Computed values

Q: What does r2SCAN give for Ba2PtGa (R3m)?
A: The photon-energy span of the optically clear window above the lowest-lying plasmon mode is 0.00 eV, the width of the hyperbolic energy window is 0.00 eV, the chroma √(a*² + b*²) is 21, the L* is 79, the a* (redness/greenness) is -9 and the b* value is 19.